Calculated properties

Cr at the Σ13 (510)[001] symmetric tilt grain boundary in bcc Mo, substituting on the most compressed Mo site, one solute atom per 0.76 nm²; r²SCAN (remark: this method missed its lab check); segregation energy from substitutional solution in bulk molybdenum (negative when the solute is bound) -0.39 eV
sixfold-coordinated site on ScF3(100), reaction Sc* + F* + HBr(g) → ScBr* + HF(g) at a top Sc atom (originally bonded to 6 F), 1.62 nm² cell; r²SCAN+rVV10 (remark: not checked against measurements); reaction energy for uptake of the ligand -0.04 eV
4H-silicon carbide, silicon–magnesium complex (SiC–MgSi), on the quasi-cubic site of C and the quasi-cubic site of Si, net spin 1 μB at charge +1 and 0 μB at charge 0, in a metastable form at charge +1; r²SCAN (remark: one charge is never the lowest (negative U); such values missed their lab check); photoluminescence linewidth at 0 K for recombination of a conduction-band electron with the defect in charge state +1 0.31 eV
SiGe (F-43m) with Zn replacing 3.12% of the Ge atoms (7.3×10²⁰ cm⁻³), ordered alloy, periodic array of neutral dopants, at the undoped r2SCAN lattice, no spin-orbit coupling; r²SCAN (remark: the same calculation in HSE06 missed its lab check); m_opt (pristine host, rigid-band model, equal hole density) 0.347 m_e; unscreened plasma frequency ħω_p (rigid-band model of the undoped host, same hole density) 2.41 eV
one additional N atom incorporated in an amorphous Ir45Ta55 matrix, mean over cells, most stable site half filled in equilibrium with ideal N2 gas; r²SCAN (remark: not checked against measurements; a learned potential made the glass); log10 of the gas pressure in bar at 25 °C -79.4; log10 of the gas pressure in bar at 100 °C -61.6; log10 of the gas pressure in bar at 400 °C -30.2
hydroxylated (1-102) surface of α-Al2O3, with 4.1 terminal and 4.1 bridging OH per square nanometre, ordered monolayer of the aminosilane C10H17NSi (O-H* + R-SiMe2(NMe2) → O-SiMe2R* + HNMe2, R = phenyl); rev-vdW-DF2 (remark: not checked against measurements; a small difference, which magnifies errors); incremental reaction energy per added molecule (2.05 → 2.74 nm⁻², negative if exothermic) -0.4 eV
amorphous GaZnO_x (Ga/Zn = 2/1), O atom (bonded to 3 Ga at 1.81 to 1.96 Å), defect-free, quenched sample 7; r²SCAN with semicore states (remark: such values missed their lab check; a learned potential made the glass); oxygen-17 quadrupolar coupling C_Q 5.11 MHz
a-ZrF4, reaction ZrI3* + F* + SiI4(g) → ZrI4* + SiFI3(g) at a top Zr atom (originally bonded to 6 F), 1.39 nm² cell; HSE06-D3(BJ)//r²SCAN+rVV10 (remark: not checked against measurements; one site of one small amorphous model); reaction energy for uptake of the ligand -0.20 eV
InAl3P4 (P-43m, no. 215), cobalt dopant on an indium site (CoIn), an ordered alloy; r²SCAN; shortest Co–P bond length, q = +1 2.22 angstrom; off-center displacement of Co (charge state +1) 0.05 angstrom; shortest Co–P bond length, q = -1 2.31 angstrom; off-center displacement of Co (charge state -1) 0.00 angstrom
reaction SiH2Cl2* → SiHCl2* + H* on Si-terminated C54-TiSi2(111) precovered with 3.9 (Cp) per nm², 1.82 nm² cell; harmonic transition-state theory on RPBE//rev-vdW-DF2 (remark: the layer has a lower arrangement that the search missed; the barrier may be too high, as the path starts above the reactants' lowest state; the surface itself rearranges; the layer rearranges into a higher form than its reference, and a lower one may exist; the saddle is mainly another motion than the bond's breaking; the reactant is unbound in this method, so this means little); log10 k_fwd (s⁻¹) at 200 °C -8.1; log10 k_fwd (s⁻¹) at 300 °C -4.8; log10 k_fwd (s⁻¹) at 400 °C -2.4
reaction Hf(CH3)2Cp2* → Hf(CH3)2(Cp)* + (Cp)* on Si-terminated HfSi(210) (axes b < c < a); r²SCAN+rVV10//rev-vdW-DF2 (remark: the same calculation in rev-vdW-DF2 missed its lab check; DFT didn't follow the whole path); forward activation barrier from the adsorbed reactant 1.24 eV; apparent activation barrier, referenced to the gas-phase reactant -0.16 eV
NiCl2(10-14) with one added NiCl2 unit, reaction Ni* + 2 Cl* + H(Me2amd)(g) → NiCl(Me2amd)(g) + HCl(g) (Me2amd = N,N'-dimethylacetamidinate) at the added Ni atom (originally bonded to 4 Cl), 1.44 nm² cell; HSE06-D3(BJ)//r²SCAN+rVV10 (remark: r2SCAN+rVV10 missed its lab check on which materials etch); overall reaction energy per removed atom 1.58 eV
OH-terminated anatase TiO2(001) with 4.7 terminal OH groups per nm², reaction O-Ti(OiPr)3* → O-TiH(OiPr)2* + Me2C=O (β-hydride elimination; following O-H* + Ti(OiPr)4 → O-Ti(OiPr)3* + iPrOH; the grafted Ti is bonded to one O and one OH of the surface), 1.28 nm² cell; RPBE//r²SCAN+rVV10 (remark: not checked against measurements); reaction energy to the separated products 1.86 eV; energy change of reaction to the separated products at the most favorable site identified 1.30 eV; reaction energy ΔE before by-product desorption, products adsorbed 2.21 eV; energy cost of desorbing the gaseous product from the surface -0.35 eV
H3PO4-aided aqueous reaction of water with the SiCN model cluster SiF3-N(CH3)2 that breaks the Si–N bond, 3 further explicit waters, etchant at 1 mol/L, associative path; ωB97M-V/SMD//B3LYP-D4 (remark: this method missed its lab check; the change with temperature is unreliable; rough, as its top isn't a saddle; ωB97M-V's Si-N barriers are far below those from measured etch rates); ΔG‡(80 °C, largest rise from reactants or any earlier minimum) 60.3 kJ mol⁻¹; common logarithm of the transition-state theory (TST) rate per bond per second in 1 molar etchant at 80 °C 3.9; ΔG‡(160 °C, largest rise from reactants or any earlier minimum) 58.4 kJ mol⁻¹; common logarithm of the transition-state theory (TST) rate per bond per second in 1 molar etchant at 160 °C 5.9
bare amorphous InGaZnO4, recoil ejection of Ga from the surface, kick along the outward normal to the Ga atom, which has 4 Ga-O bonds to the surface and lies 1.28 Å below the highest atom, 1.16 nm² cell at 0 K; r²SCAN (remark: a learned potential made the glass); ⟨d(Ga-O)⟩ to the surface before the kick 1.88 angstrom; Bader effective charge of the struck gallium atom before momentum transfer 1.87 e; avg. Bader charge (bonded O neighbors, pre-kick) -1.25 e
SiF2I2/MoSi2(110) (tetragonal phase, Mo/Si-terminated); rev-vdW-DF2; ΔZPE of adsorption -0.01 eV; q_ads (Bader) -0.69 e; Δφ on adsorption at 1.25 nm² per adsorbate 0.52 eV; maximum harmonic vibrational wavenumber of the adsorbate 805 cm-1